CuBr2 (C2/m) by r2SCAN+rVV10 → C11 28.2 GPa, C12 12.6 GPa, C13 7.1 GPa, C22 107 GPa, C23 10.7 GPa, C33 25.9 GPa